Computed values

[r2SCAN meta-GGA] Ta₃Nb₄Pd (#47): shear modulus = 55.2 GPa, Young's modulus = 151 GPa, Poisson ratio = 0.37, density = 12 g/cm³, hydrostatic bulk modulus = 193 GPa, universal anisotropy index = 0.03
[r2SCAN meta-GGA] TaFe₂B (#63): shear modulus = 162 GPa, Young's modulus = 396 GPa, Poisson ratio = 0.22, density = 11.4 g/cm³, hydrostatic bulk modulus = 239 GPa, universal anisotropy index = 0.30
[r2SCAN meta-GGA] Ti₄N₃ (#65): shear modulus = 127 GPa, Young's modulus = 325 GPa, Poisson ratio = 0.27, density = 5.17 g/cm³, hydrostatic bulk modulus = 240 GPa, universal anisotropy index = 0.11
[r2SCAN meta-GGA] Ca₂RuSbO₆ (#14): shear modulus = 75.0 GPa, Young's modulus = 197 GPa, Poisson ratio = 0.31, density = 5.60 g/cm³, hydrostatic bulk modulus = 172 GPa, universal anisotropy index = 0.26
[r2SCAN meta-GGA] Ca2Cu3InGa4 (P-4m2): shear modulus = 33.0 GPa, Young's modulus = 86.2 GPa, Poisson ratio = 0.31, density = 5.92 g/cm³, hydrostatic bulk modulus = 73.5 GPa, universal anisotropy index = 0.33
[r2SCAN meta-GGA] DyNiP (#194): shear modulus = 68.5 GPa, Young's modulus = 176 GPa, Poisson ratio = 0.28, density = 8.36 g/cm³, hydrostatic bulk modulus = 131 GPa, universal anisotropy index = 0.23
[r2SCAN meta-GGA] Mg₃Zr₂Cu₄ (#164): shear modulus = 47.9 GPa, Young's modulus = 123 GPa, Poisson ratio = 0.28, density = 5.65 g/cm³, hydrostatic bulk modulus = 94.3 GPa, universal anisotropy index = 0.67
[r²SCAN+U] Ag₅Ni₂F₁₂ (#12): shear modulus = 13.4 GPa, Young's modulus = 37.2 GPa, Poisson ratio = 0.38, density = 5.59 g/cm³, hydrostatic bulk modulus = 50.0 GPa, universal anisotropy index = 1.8
[r²SCAN+rVV10] La₅BiAs₄ (#139): shear modulus = 40.8 GPa, Young's modulus = 102 GPa, Poisson ratio = 0.25, density = 6.48 g/cm³, hydrostatic bulk modulus = 66.5 GPa, universal anisotropy index = 0.95
[r2SCAN meta-GGA] Sr₂SnSi (#38): shear modulus = 28.2 GPa, Young's modulus = 68.9 GPa, Poisson ratio = 0.22, density = 4.26 g/cm³, hydrostatic bulk modulus = 40.9 GPa, universal anisotropy index = 0.17
[r2SCAN meta-GGA] SrPb2Br6·5H2O (C2/c): shear modulus = 9.8 GPa, Young's modulus = 25.7 GPa, Poisson ratio = 0.31, density = 4.45 g/cm³, hydrostatic bulk modulus = 21.8 GPa, universal anisotropy index = 0.43
[r2SCAN meta-GGA] K₂Na₄Be₂O₅ (#136): shear modulus = 19.7 GPa, Young's modulus = 53.2 GPa, Poisson ratio = 0.35, density = 2.55 g/cm³, hydrostatic bulk modulus = 60.2 GPa, universal anisotropy index = 3.7